compound & method & remark & E_max(proposed path) − ΣE(separately adsorbed reactants) [eV] \\
\hline
O* + HF* → F* + OH* on Ir(100) & RPBE//rev-vdW-DF2 & no saddle was found on the path; the top lies below the separated reactants or products & -0.12 \\